Simulation summary

compound	case	method	remark	product-complex free energy at 25 °C, referenced to the free reactants [kJ/mol]
aqueous HO₂⁻ etch step that breaks the Si-O bond of the SiO₂ model cluster Si(OSiH₃)₃-OH but not the etchant's O-O bond	plus 3 explicit H2O, etchant conc. 1 M, proceeding associatively	r2SCAN-D4/SMD//B3LYP-D4	this method missed its lab check	12.1
aqueous-phase water attack that cleaves the Si-O bond of a low-k carbon-doped oxide model (the Si(CH₃)₂(OH)-OH cluster)	extra explicit H2O: 3, medium: pure water, mechanism: associative	ωB97M-V/C-PCM//B3LYP-D4	this method missed its lab check	10.1
reaction Si(SiH₃)(OH)₂-SiH₃ + F⁻ (Si-Si cleavage, aqueous, Si cluster model)	no extra explicit waters, [etchant] = 1 mol/L, by an associative mechanism	PBE0-D3(BJ)/SMD//B3LYP-D4	this method missed its lab check; with so few waters the separated reactants lie too high, so the etchant seems too reactive	-123.3
aqueous cleavage of the Si-O bond of Si(OH)3-OH by water (helped by F⁻)	plus 3 explicit H2O, etchant conc. 1 M, proceeding associatively	ωB97M-V/SMD//B3LYP-D4	this method missed its lab check	7.4
aqueous cleavage of the Si-N bond of the silicon oxynitride cluster model Si(OSiH₃)₂(NH₂)-NHSiH₃ by F⁻ with NH₄⁺	1 M pre-complexed etchant, +3 explicit H2O, associative route	r2SCAN-D4/SMD//B3LYP-D4	this method missed its lab check	-31.5
Si nitride Si-N scission by HF (Si(NH₂)₂(OH)-NHSiH₃ cluster, aqueous phase)	no extra explicit waters, [etchant] = 1 mol/L, by an associative mechanism	ωB97M-V/SMD//B3LYP-D4	this method missed its lab check	-64.2
the aqueous cleavage of the Si-Si bond of SiH(SiH3)2-SiH3 (a cluster model of silicon) by HF2⁻	2 further explicit waters, etchant at 1 mol/L, associative path	PBE0-D3(BJ)/SMD//B3LYP-D4	this method missed its lab check	-22.7
Ge-Se bond oxidation in an aqueous medium with H₂O₂ as the oxidizing agent (GeSe represented by a GeH₂(OH)-SeGeH₃ cluster)	1 M etchant, +3 explicit H2O, multi-step oxidation	r2SCAN-D4/SMD//B3LYP-D4	this method missed its lab check	-173.6
aqueous cleavage of the Si-As bond of SiF3-AsH2 (a cluster model of arsenic-doped silicon) by HF	plus 3 explicit H2O, etchant conc. 1 M, proceeding associatively	r2SCAN-D4/SMD//B3LYP-D4	this method missed its lab check; a structure keeps a stray imaginary mode	-73.0
the aqueous cleavage of the Si-O bond of Si(OH)3-OB(OH)3⁻ (a cluster model of borosilicate glass) by two HF	3 further explicit waters, etchant at 1 mol/L, its parts already together, associative path	r2SCAN-D4/SMD//B3LYP-D4	this method missed its lab check	-31.2
the aqueous cleavage of the Si-N bond of Si(OH)3-NHSiH3 (a cluster model of silicon nitride) by HF2⁻	1 further explicit water, etchant at 1 mol/L, associative path	r2SCAN-D4/SMD//B3LYP-D4	this method missed its lab check; with so few waters the separated reactants lie too high, so the etchant seems too reactive	-37.3
attack of two HF on the Si–N bond of Si(OSiH₃)(NH₂)₂–NHSiH₃ (SiON cluster model) in water	1 M pre-complexed etchant, +3 explicit H2O, associative route	ωB97M-V/C-PCM//B3LYP-D4	this method missed its lab check	-128.2
the aqueous cleavage of the Si-N bond of Si(NHSiH3)2(OH)-NHSiH3 (a cluster model of silicon nitride) by HO2⁻ (keeping its O-O bond)	3 further explicit waters, etchant at 1 mol/L, associative path	LC-ωPBE-D3(BJ)/SMD//B3LYP-D4	this method missed its lab check	-8.7
the aqueous cleavage of the Si-C bond of SiF3-CH(SiH3)2 (a cluster model of SiC or SiCO) by water	3 further explicit waters, in pure water, associative path	ωB97M-V/C-PCM//B3LYP-D4	this method missed its lab check; a structure keeps a stray imaginary mode	-44.3
acid hydrolysis of the Si–O bond in the SiO₂ cluster model Si(OH)F₂-OSiH₃ by aqueous H₃O⁺	1 further explicit water, etchant at 1 mol/L, associative path	LC-ωPBE-D3(BJ)/SMD//B3LYP-D4	this method missed its lab check; with so few waters the separated reactants lie too high, so the etchant seems too reactive	54.2
aqueous oxidation of the Ge-Si bond of Ge(OH)-Si at a corner of a ten-atom cage cut from silicon and capped with H, as on a (111) face, with Si elsewhere (a cluster model of SiGe) by H2O2	1 M etchant, +3 explicit H2O, multi-step oxidation	ωB97M-V/SMD//B3LYP-D4	this method missed its lab check	-407.1